| formula | system | theory | remark | O-H stretching mode frequency (harmonic) [cm^-1] | d(O–H) [Å] | Bader charge of H [e] |
|---|---|---|---|---|---|---|
| H_i in a melt-quenched a-InGaZnO₄ model, dT/dt = -270 K/ps during the quench | charge -1, hydroxyl O bonded to In at 2.15 and 2.23 Å, next O at 2.88 Å from H | DFT-r2SCAN | a learned potential made the glass; this method's wavenumbers just missed their lab check | 3809 | 0.963 | 0.57 |
| interstitial H in non-crystalline Ga-Zn oxide of metal ratio Ga:Zn = 1:1 | charge -1, hydroxyl O bonded to Zn at 1.89 and 1.97 Å, next O at 1.81 Å from H | DFT-r2SCAN | a learned potential made the glass; this method's wavenumbers just missed their lab check | 3369 | 0.984 | 0.61 |
| interstitial hydrogen in amorphous indium gallium zinc oxide (In:Ga:Zn = 2:1:1) | -1 charge state, Ga–OH–In hydroxyl, d(Ga–O) = 1.84 Å, d(In–O) = 2.12 Å, d(H···O) = 1.49 Å to the next O | DFT-r2SCAN | a learned potential made the glass; this method's wavenumbers just missed their lab check | 2653 | 1.018 | 0.64 |
| interstitial H in non-crystalline In-Ga oxide of metal ratio In:Ga = 1:2 | +1 charge state, Ga–OH–In hydroxyl, d(Ga–O) = 1.92 Å, d(In–O) = 2.10 Å, d(H···O) = 2.31 Å to the next O | DFT-r2SCAN | a learned potential made the glass; this method's wavenumbers just missed their lab check | 3644 | 0.971 | 0.61 |
| interstitial H in amorphous In-Sn-Zn oxide (In:Sn:Zn = 3:1:2) | charge +1, as a hydroxyl whose O is bonded to Zn at 1.95 Å, In at 2.11 Å, Sn at 2.60 Å, with the next O 1.87 Å from H | DFT-r2SCAN | a learned potential made the glass; this method's wavenumbers just missed their lab check | 3442 | 0.978 | 0.61 |
| interstitial hydrogen in amorphous indium gallium zinc oxide (In:Ga:Zn = 4:1:1) | -1 charge state, Ga–OH–In hydroxyl, d(Ga–O) = 1.84 Å, d(In–O) = 2.20 Å, d(H···O) = 2.26 Å to the next O | DFT-r2SCAN | a learned potential made the glass; this method's wavenumbers just missed their lab check | 3703 | 0.967 | 0.60 |
| interstitial H in amorphous In-Ga-Zn oxide (In:Ga:Zn = 10:1:1) | charge +1, as a hydroxyl whose O is bonded to In at 2.10 Å, In at 2.20 Å, In at 2.27 Å, with the next O 1.43 Å from H | DFT-r2SCAN | a learned potential made the glass; this method's wavenumbers just missed their lab check | 2320 | 1.037 | 0.64 |
| interstitial H in amorphous In-Ga oxide (In:Ga = 1:1) | charge -1, as a hydroxyl whose O is bonded to Ga at 1.94 Å, In at 2.15 Å, with the next O 2.25 Å from H | DFT-r2SCAN | a learned potential made the glass; this method's wavenumbers just missed their lab check | 3660 | 0.970 | 0.59 |
| interstitial H in non-crystalline Ga-Zn oxide of metal ratio Ga:Zn = 1:2 | charge +1, hydroxyl O bonded to Zn at 2.00, 2.05 and 2.34 Å, next O at 1.87 Å from H | DFT-r2SCAN | a learned potential made the glass; this method's wavenumbers just missed their lab check | 3425 | 0.981 | 0.60 |
| interstitial H in non-crystalline Ga-Zn oxide of metal ratio Ga:Zn = 2:1 | q = -1, O–H group with O–Ga = 2.00, 2.14 Å, O–Zn = 2.15 Å, H···O = 2.01 Å to the next O | DFT-r2SCAN | a learned potential made the glass; this method's wavenumbers just missed their lab check | 3522 | 0.976 | 0.60 |
| interstitial hydrogen in amorphous indium gallium zinc oxide (In:Ga:Zn = 4:2:3) | Q = +1, μ3-hydroxo, r(Zn–O) = 2.02, 2.32 Å, r(In–O) = 2.29 Å, shortest r(H···O′) = 2.3 Å | DFT-r2SCAN | a learned potential made the glass; this method's wavenumbers just missed their lab check | 3674 | 0.970 | 0.55 |
| interstitial H in amorphous In-Ga-Zn oxide (In:Ga:Zn = 1:3:6) | charge +1, as a hydroxyl whose O is bonded to Zn at 1.97 Å, In at 2.15 Å, with the next O 2.22 Å from H | DFT-r2SCAN | a learned potential made the glass; this method's wavenumbers just missed their lab check | 3636 | 0.970 | 0.57 |
| interstitial hydrogen in amorphous indium gallium zinc oxide (In:Ga:Zn = 1:3:2) | q = -1, O–H group with O–Zn = 2.03, 2.14 Å, O–In = 2.37 Å, H···O = 1.6 Å to the next O | DFT-r2SCAN | a learned potential made the glass; this method's wavenumbers just missed their lab check | 2853 | 1.009 | 0.61 |
| interstitial H in amorphous In-Zn oxide (In:Zn = 1:5) | charge +1, as a hydroxyl whose O is bonded to Zn at 1.99 Å, Zn at 2.03 Å, Zn at 2.15 Å, with the next O 2.48 Å from H | DFT-r2SCAN | a learned potential made the glass; this method's wavenumbers just missed their lab check | 3713 | 0.967 | 0.53 |
| interstitial hydrogen in amorphous indium gallium zinc oxide (In:Ga:Zn = 5:1:6) | q = +1, O–H configuration, O bonds to Ga/Zn/In of 2.05/2.12/2.22 Å, second-shortest H–O distance 1.99 Å | DFT-r2SCAN | a learned potential made the glass; this method's wavenumbers just missed their lab check | 3385 | 0.984 | 0.62 |
| interstitial hydrogen in amorphous indium gallium zinc oxide (In:Ga:Zn = 1:2:1) | charge +1, hydroxyl O bonded to Ga at 1.90 and 1.97 Å, next O at 2.24 Å from H | DFT-r2SCAN | a learned potential made the glass; this method's wavenumbers just missed their lab check | 3634 | 0.971 | 0.59 |